DFT results

compound & symmetry & method & result \\
\hline
LaEuPd2 & Amm2 & DFT (r2SCAN) & electric field gradient V_zz at La 2.18 ×10²¹ V/m²; η of the EFG at La 0.58; magnitude of the La quadrupole coupling constant 10.9 MHz; frequency of the uppermost La NQR line 2.25 MHz; electric field gradient V_zz at Eu -0.62 ×10²¹ V/m²; η of the EFG at Eu 0.29 \\
La₃Rh₂PdSn₃ & P-62m, #189 & DFT (r2SCAN) & electric field gradient V_zz at La -8.68 ×10²¹ V/m²; η of the EFG at La 0.70; magnitude of the La quadrupole coupling constant 43.2 MHz; frequency of the uppermost La NQR line 8.77 MHz; electric field gradient V_zz at Rh 17.2 ×10²¹ V/m²; η of the EFG at Rh 0.00 \\
Cs4RbI5 & I4/mmm & r²SCAN+rVV10 & electric field gradient V_zz at Rb -0.91 ×10²¹ V/m²; η of the EFG at Rb 0.00; magnitude of the Rb quadrupole coupling constant 2.93 MHz; frequency of the uppermost Rb NQR line 1.46 MHz \\
Sc3IrPd2Sn3 & P-62m & DFT (r2SCAN) & electric field gradient V_zz at Sc 0.87 ×10²¹ V/m²; η of the EFG at Sc 0.65; magnitude of the Sc quadrupole coupling constant 4.63 MHz; frequency of the uppermost Sc NQR line 0.948 MHz; electric field gradient V_zz at Pd 13.1 ×10²¹ V/m²; η of the EFG at Pd 0.00 \\
CdCrPuO₆ & P-31c, #163 & r²SCAN+U & electric field gradient V_zz at Cd -1.18 ×10²¹ V/m²; η of the EFG at Cd 0.00; electric field gradient V_zz at Cr -0.088 ×10²¹ V/m²; η of the EFG at Cr 0.00; magnitude of the Cr quadrupole coupling constant 0.320 MHz; frequency of the uppermost Cr NQR line 0.160 MHz \\
SrMg2Au2Ge2 & R-3m & DFT (r2SCAN) & electric field gradient V_zz at Sr 0.56 ×10²¹ V/m²; η of the EFG at Sr 0.00; magnitude of the Sr quadrupole coupling constant 4.15 MHz; frequency of the uppermost Sr NQR line 0.691 MHz; electric field gradient V_zz at Mg 0.57 ×10²¹ V/m²; η of the EFG at Mg 0.00 \\
Ca₂RhPtZn & Imm2, #44 & DFT (r2SCAN) & electric field gradient V_zz at Ca -2.90 ×10²¹ V/m²; η of the EFG at Ca 0.74; magnitude of the Ca quadrupole coupling constant 2.86 MHz; frequency of the uppermost Ca NQR line 0.577 MHz; electric field gradient V_zz at Rh -12.6 ×10²¹ V/m²; η of the EFG at Rh 0.46 \\
Sc4Mg3Ag2 & C2/m & DFT (r2SCAN) & electric field gradient V_zz at Ag 4.53 ×10²¹ V/m²; η of the EFG at Ag 0.69 \\
NiC₂N₂H₄S₄ & P2₁/c, #14 & r²SCAN+rVV10 & electric field gradient V_zz at Ni -17.7 ×10²¹ V/m²; η of the EFG at Ni 0.09; magnitude of the Ni quadrupole coupling constant 69.3 MHz; frequency of the uppermost Ni NQR line 34.7 MHz \\
K₂NaAlF₆ & Fm-3m, #225 & DFT (r2SCAN) & electric field gradient V_zz at K 0.00 ×10²¹ V/m²; electric field gradient V_zz at Na 0.00 ×10²¹ V/m²; electric field gradient V_zz at Al 0.00 ×10²¹ V/m²; electric field gradient V_zz at F 5.84 ×10²¹ V/m²; η of the EFG at F 0.00 \\
Ca5Sb2Te2 & Cmce & r²SCAN+rVV10 & electric field gradient V_zz at Sb -4.28 ×10²¹ V/m²; η of the EFG at Sb 0.36; magnitude of the Sb quadrupole coupling constant 56.2 MHz; frequency of the uppermost Sb NQR line 16.5 MHz; electric field gradient V_zz at Te 3.32 ×10²¹ V/m²; η of the EFG at Te 0.13 \\
K₂CaCd₂O₄ & C2/m, #12 & DFT (r2SCAN) & electric field gradient V_zz at K 3.37 ×10²¹ V/m²; η of the EFG at K 0.79; magnitude of the K quadrupole coupling constant 4.91 MHz; frequency of the uppermost K NQR line 2.70 MHz; electric field gradient V_zz at Ca 2.55 ×10²¹ V/m²; η of the EFG at Ca 0.83 \\